When Ca2YPt3 [Cmmm] is calculated with DFT-r2SCAN (remark: metallic, and in good metals electrons carry most of the heat), the Pugh ratio (K/G) is 2.36, the longitudinal speed of sound is 3.65 km s⁻¹, the shear sound velocity is 1.90 km s⁻¹, the average sound velocity is 2.12 km s⁻¹, the Debye temperature θ_D is 229 K and the minimum phonon thermal conductivity is 0.54 W/(m K). When ScAgAl [P-62m] is calculated with DFT-r2SCAN, the unscreened intraband plasma energy is 2.94 eV, the minimum unscreened plasma energy over polarizations is 1.32 eV, the first (lowest) plasmon energy is 12.37 eV, the −Re(ε)/Im(ε) at a wavelength of 633 nm is 0.14, the α_s (opaque sample) is 41 % and the luminous transmittance of a 10 nm thick film is 24 %. We ran DFT-r2SCAN on the Y-Mg-Pd compound Y3Mg2Pd3 [P63/mcm, no. 193] and found that its interband ε_2 averaged over 800–2500 nm is 47. We ran DFT-r2SCAN on Ba2AgCuTe2F2 [P-4m2, no. 115] and found that its mass density is 6.36 g/cm³. We ran DFT-r2SCAN on yttrium nickel silicide (Y2Ni5Si4) [Fmmm, no. 69] and found that its mean net atomic charge of Y from Bader analysis is 1.74 e, its mean net atomic charge of Ni from Bader analysis is -0.73 e and its mean net atomic charge of Si from Bader analysis is 0.04 e. When zirconium cobalt rhodium silicide (ZrCoRhSi2) [I-4m2, no. 119] is calculated with DFT-r2SCAN, the atomic volume is 14 Å3/atom. When CaAg(SeO3)2 [C2/c, no. 15] is calculated with DFT-r2SCAN, the site-averaged Ag spin moment (incl. induced contributions) is 1 μB. When Fe2PdI8 [C2/m] is calculated with r²SCAN+U+rVV10, the atomic volume is 38 Å3/atom. We ran r²SCAN+U on FeSe3O9 [Cc, no. 9] and found that its mean net atomic charge of Fe from Bader analysis is 1.61 e, its mean net atomic charge of Se from Bader analysis is 2.64 e and its mean net atomic charge of O from Bader analysis is -1.06 e. When barium strontium bismuth sulfide (Ba2Sr2Bi2S) [I4/mmm, no. 139] is calculated with r²SCAN+rVV10 shifted to the HSE06 gap, the ordinary-ray index of refraction at a wavelength of 589 nm is 3.66 and the refractive index along the c axis at 589 nm is 3.60. We ran DFT-r2SCAN on the Sc-Pd-Ga-Sn compound ScPd2Ga2Sn [P-3m1, no. 164] (remark: metallic, and in good metals electrons carry most of the heat) and found that its Pugh ratio (K/G) is 8.13, its longitudinal speed of sound is 3.69 km s⁻¹, its shear sound velocity is 1.20 km s⁻¹, its average sound velocity is 1.36 km s⁻¹, its Debye temperature θ_D is 156 K and its minimum phonon thermal conductivity is 0.50 W/(m K). We ran r²SCAN shifted to the HSE06 gap on Na4GeS4 [P-421c, no. 114] and found that its n(0) is 1.98, its clamped-ion dielectric permittivity ε(∞) is 3.90, its refractive index at 589 nm is 2.05, its birefringence Δn at long wavelengths is 0.010, its birefringence at 589 nm is 0.010 and its Abbe no. is 19. When LiIO3 [P63, no. 173] is calculated with GW (G0W0 from r²SCAN), the calculated energy gap is 6.3 eV. When it is measured, the band gap is 4.0 eV (298 K). When Ca2MgNi4Sb3 [P-4m2] is calculated with DFT-r2SCAN, the average QTAIM atomic volume of Ca is 14.1 Å^3, the average QTAIM atomic volume of Mg is 6.8 Å^3, the average QTAIM atomic volume of Ni is 18.5 Å^3 and the average QTAIM atomic volume of Sb is 27.4 Å^3. When Sb-121 Mossbauer data on Pd8SbTe2 [C2/m, no. 12] is calculated with DFT-r2SCAN, the chemical isomer shift of antimony with respect to InSb is 1.86 mm/s, the quadrupolar coupling constant at the Sb nucleus is -5.46 mm/s, the principal EFG component V_zz at the Sb site is 12.5 ×10²¹ V/m² and the Sb quadrupolar asymmetry parameter η_Q is 0.62. When the Zr-Mn-Ru compound Zr5MnRu4 [P4/mmm, no. 123] is calculated with DFT-r2SCAN, the magnetization is 0.15 T and the electron spin polarisation at ε_F is 3 %.